DFT results

We ran DFT-HSE06 on a P_Hf center in baddeleyite-type HfO₂ (remark: the host's gap may be too narrow; this method missed its lab check) and found that its transition level above valence band (+1/-1) is 3.18 eV and its transition level below conduction band (+1/-1) is 2.50 eV.
When a Nᵢ center in zincblende GaAs [F-43m, cubic] is calculated with DFT-HSE06 (remark: a lower state may be missing; spin-orbit coupling matters here, and is left out; this method missed its lab check), the transition level above valence band (0/-1) is 0.83 eV and the transition level below conduction band (0/-1) is 0.53 eV.
We ran r2SCAN+rVV10 with HSE06 band edges + a hydrogenic model with r2SCAN's band mass on a Sn_Te center in rhombohedral GeTe (remark: spin-orbit coupling matters here, and is left out; this method missed its lab check) and found that its transition level above valence band (0/-1) is 0.00 eV, its transition level below conduction band (0/-1) is 0.72 eV, its transition level above valence band (-1/-2) is 0.00 eV and its transition level below conduction band (-1/-2) is 0.72 eV.
When NH_S in free-standing monolayer 1T-HfS₂ is calculated with rev-vdW-DF2 (remark: such values missed their lab check), the transition level above valence band (+2/0) is -0.82 eV, the transition level below conduction band (+2/0) is 2.04 eV and the transition level relative to the vacuum level (+2/0) is -7.34 eV.
We ran r2SCAN+rVV10 + SOC on chlorine atom replacing sulfur in a free-standing 1T-SnS₂ monolayer (remark: a shallow level, mostly set by the cell's size; depends on the cell's size; such values missed their lab check) and found that its transition level above valence band (+1/0) is 1.56 eV, its transition level below conduction band (+1/0) is 0.39 eV and its transition level relative to the vacuum level (+1/0) is -5.55 eV.
We ran DFT-HSE06 on a Se_C center in C [Fd-3m, cubic] (most favourable atomic arrangement for each defect charge) and found that its transition level above valence band (+2/+1) is 2.91 eV, its pressure coefficient of the transition level's height above the valence band (+2/+1) is 4 meV/GPa and its pressure coefficient of the transition level's depth below the conduction band (+2/+1) is 1 meV/GPa.
When Au on Si's site next to interstitial F in diamond cubic Si [Fd-3m] (net spin 1 μB at charge +1 and 2 μB at charge 0) is calculated with DFT-r2SCAN (remark: it has rearranged away from the named sites; the spin is unsure; this method missed its lab check), the transition level above valence band (+1/0) is 0.20 eV and the transition level below conduction band (+1/0) is 0.57 eV.
When a Sn_P center in cubic AlP is calculated with DD-RSH-CAM (remark: this method missed its lab check), the transition level above valence band (+1/0) is 0.83 eV, the transition level below conduction band (+1/0) is 1.66 eV, the transition level above valence band (0/-1) is 1.37 eV and the transition level below conduction band (0/-1) is 1.12 eV.
When an extra Ge atom in organosilicate glass (SiCOH) with two methyl groups to three Si (mean over cells' lowest sites) is calculated with HSE06 on r2SCAN geometries (remark: not checked against measurements; the glass is a bond-switching model), the transition level above valence band (+2/+1) is 2.40 eV and the transition level above valence band (+1/0) is 2.45 eV.
When Ga_Mo in free-standing monolayer 2H-MoS₂ is calculated with dielectric-dependent range-separated hybrid r2SCAN (remark: such values missed their lab check), the transition level above valence band (+1/0) is 0.41 eV, the transition level below conduction band (+1/0) is 2.34 eV, the transition level relative to the vacuum level (+1/0) is -6.25 eV, the transition level above valence band (0/-1) is 1.62 eV, the transition level below conduction band (0/-1) is 1.13 eV and the transition level relative to the vacuum level (0/-1) is -5.04 eV.
We ran HSE06 on r2SCAN geometries on Mo interstitial in amorphous SiBCN with an H content of 8% (average of the lowest-energy sites of the cells) (remark: not checked against measurements; the glass is a bond-switching model; charge or spin leaves the guest in some cells; the guest binds to a flaw of the glass in some cells; a charge between them is left out, as it didn't stay on the guest) and found that its transition level above valence band (+4/+2) is 0.05 eV.
We ran r2SCAN+rVV10 on Nb on Mo's site beside an adatom of H in free-standing monolayer 2H-MoTe2 (remark: the same atoms are lower as another defect; such values missed their lab check) and found that its transition level above valence band (0/-1) is 1.45 eV, its transition level below conduction band (0/-1) is -0.28 eV and its transition level relative to the vacuum level (0/-1) is -3.63 eV.
When an In_Hf center in ordered Hf₀.₅Zr₀.₅O₂ [P-1, triclinic] (atomically ordered alloy) is calculated with r2SCAN with HSE06 band edges + a polaron self-interaction correction (remark: a charge may not be stable; the host's gap may be too narrow; the carriers probably lie mostly on the host's atoms; this method missed its lab check), the transition level above valence band (+1/0) is 0.66 eV, the transition level below conduction band (+1/0) is 4.72 eV, the transition level above valence band (0/-1) is 0.77 eV and the transition level below conduction band (0/-1) is 4.60 eV.
When a C_Ta center in anosovite-type Ta₃N₅ (8f position, CN = 6 (N), average neighbour distance 2.09 Å) is calculated with r2SCAN with HSE06 band edges (remark: this method missed its lab check), the transition level above valence band (+3/-1) is 0.86 eV and the transition level below conduction band (+3/-1) is 1.41 eV.
We ran r2SCAN with HSE06 band edges on a Cu_Sn center in rutile SnO₂ [P4₂/mnm, tetragonal] (remark: less sure for a partly filled d or f shell; the host's gap may be too narrow; this method missed its lab check) and found that its transition level above valence band (+1/0) is 0.66 eV, its transition level below conduction band (+1/0) is 2.19 eV, its transition level above valence band (0/-1) is 1.04 eV and its transition level below conduction band (0/-1) is 1.81 eV.
When an Al_Sc center in cubic Sc₂O₃ (most favourable atomic arrangement for each defect charge) is calculated with DFT-r2SCAN (remark: its two charges lie on unlike sites or axes; one charge would lose its carrier to a band; not checked against measurements), the transition level above valence band (+1/0) is -0.13 eV, the pressure coefficient of the transition level's height above the valence band (+1/0) is -13 meV/GPa and the pressure coefficient of the transition level's depth below the conduction band (+1/0) is 21 meV/GPa.
We ran G₀W₀@r2SCAN + r2SCAN relaxation energies on a P_Dy center in cubic Dy₂O₃ (substitutional site 8a, coordination number 6 with O ligands, mean bond length at the site 2.28 Å) (remark: the host's gap may be too narrow; not converged with the cell's size; not checked against measurements; 4f levels left out) and found that its transition level above valence band (+2/0) is 3.39 eV.
We ran r2SCAN+rVV10 on Sb on Mo's site in free-standing monolayer 2H-MoSe2 (remark: such values missed their lab check) and found that its transition level above valence band (-1/-2) is 2.11 eV, its transition level below conduction band (-1/-2) is -0.54 eV and its transition level relative to the vacuum level (-1/-2) is -3.47 eV.
When a Sb_Si center in sinoite (Si₂N₂O) (most favourable atomic arrangement for each defect charge) is calculated with DFT-HSE06 (remark: not checked against measurements), the transition level above valence band (+1/0) is 3.16 eV, the pressure coefficient of the transition level's height above the valence band (+1/0) is 25 meV/GPa and the pressure coefficient of the transition level's depth below the conduction band (+1/0) is 33 meV/GPa.
We ran r2SCAN with HSE06 band edges on an As_Ge center in alpha-quartz GeO₂ (remark: the host's gap may be too narrow; this method missed its lab check) and found that its transition level above valence band (+1/-1) is 4.17 eV and its transition level below conduction band (+1/-1) is 1.31 eV.
When a Sb_Ga center in ordered Ga₀.₁₂₅Al₀.₈₇₅N [Cm, monoclinic] (atomically ordered alloy) is calculated with G₀W₀@r2SCAN + r2SCAN relaxation energies (remark: an unsure finite-size correction; a charge may not be stable; the host's gap may be too narrow; not converged with the cell's size; not checked against measurements), the transition level above valence band (+2/+1) is 3.43 eV.
When a Sn_Se center in rhombohedral InSe (substitutional site 3a, coordination number 3 with In ligands, mean bond length at the site 2.65 Å) is calculated with r2SCAN+rVV10 with HSE06 band edges (remark: a charge may not be stable), the transition level above valence band (-1/-2) is 1.13 eV and the transition level below conduction band (-1/-2) is 0.03 eV.
When Cu on Ga's site in free-standing monolayer GaS is calculated with rev-vdW-DF2 (remark: such values missed their lab check), the transition level above valence band (+2/+1) is -0.98 eV, the transition level below conduction band (+2/+1) is 3.40 eV, the transition level relative to the vacuum level (+2/+1) is -7.42 eV, the transition level above valence band (+1/0) is -0.35 eV, the transition level below conduction band (+1/0) is 2.78 eV and the transition level relative to the vacuum level (+1/0) is -6.80 eV.
When Li on Zn's site next to a vacancy of In in InGaZnO4 [P2/m] (with its cations ordered, on the In site with 6 O neighbours at a mean 2.19 Å, net spin 3 μB at charge +1 and 2 μB at charge 0) is calculated with DD-r2SCAN (remark: the same atoms are lower as another defect), the transition level above valence band (+1/0) is 1.03 eV and the transition level below conduction band (+1/0) is 3.05 eV.
We ran r2SCAN with HSE06 band edges on a H_N center in ordered In₀.₁₂₅Al₀.₈₇₅N [Cm, monoclinic] (chemically ordered alloy, 4b position with a first shell of 3 Al and 1 In at a mean radius of 1.92 Å) (remark: the host's gap may be too narrow) and found that its transition level above valence band (+2/0) is 2.52 eV and its transition level below conduction band (+2/0) is 2.01 eV.
When a Liᵢ center in BN [F-43m, cubic] is calculated with HSE06 + a hydrogenic model with r2SCAN's band mass (remark: a lower state may be missing; the host's gap may be too narrow; this method missed its lab check), the transition level above valence band (+1/0) is 5.68 eV and the transition level below conduction band (+1/0) is 0.11 eV.
We ran DFT-HSE06 on N on O's site in amorphous In-Ga-Zn oxide (In:Ga:Zn = 1:4:1) (at an O site originally bonded to Zn at 1.96 Å, Zn at 1.98 Å, Ga at 2.02 Å, In at 2.17 Å) (remark: a learned potential made the glass; not checked against measurements, and a related check on crystals missed; one site in one model; includes a lasting rearrangement of the glass) and found that its transition level above valence band (+1/-1) is 2.01 eV.
We ran DFT-HSE06 on Cd on Al's site in CuAu-ordered GaAlAs2 [P-4m2] (an ordered alloy) (remark: may be too deep; not checked against measurements) and found that its transition level above valence band (0/-1) is 0.19 eV and its transition level below conduction band (0/-1) is 1.65 eV.
We ran r2SCAN with HSE06 band edges on Rh on Ti's site in anatase TiO2 [I41/amd] (remark: less sure for a partly filled d or f shell; the carriers may be the host's own; a charge may not be stable; the host's gap is unsure) and found that its transition level above valence band (+3/+2) is 0.49 eV and its transition level below conduction band (+3/+2) is 3.14 eV.
When a Pt_Zr center in polar orthorhombic ZrO₂ is calculated with DFT-HSE06 (remark: spin-orbit coupling matters here, and is left out; less sure for a partly filled d or f shell; the host's gap may be too narrow), the transition level above valence band (+1/0) is 1.11 eV, the transition level below conduction band (+1/0) is 4.41 eV, the transition level above valence band (0/-2) is 2.91 eV, the transition level below conduction band (0/-2) is 2.61 eV, the transition level above valence band (-2/-4) is 4.03 eV and the transition level below conduction band (-2/-4) is 1.50 eV.
When a Bᵢ center in zincblende InAs is calculated with DD-RSH-CAM + a hydrogenic model with r2SCAN's band mass (remark: a lower state may be missing; spin-orbit coupling matters here, and is left out; this method missed its lab check), the transition level above valence band (+1/0) is 0.53 eV and the transition level below conduction band (+1/0) is 0.00 eV.
We ran DFT-HSE06 on a Taᵢ center in ordered Sc₀.₁₂₅Al₀.₈₇₅N [Cm, monoclinic] (atomically ordered alloy) (remark: a lower state may be missing; spin-orbit coupling matters here, and is left out; less sure for a partly filled d or f shell; the host's gap may be too narrow; this method missed its lab check) and found that its transition level above valence band (+4/+3) is 1.85 eV, its transition level below conduction band (+4/+3) is 3.53 eV, its transition level above valence band (+3/+2) is 2.83 eV, its transition level below conduction band (+3/+2) is 2.55 eV, its transition level above valence band (+2/+1) is 3.45 eV and its transition level below conduction band (+2/+1) is 1.93 eV.